Computed values

Compound & Symmetry & Functional & Bulk modulus K [GPa] \\
\hline
MgZn4Se5 & I-4m2 & HSE06 & 59 \\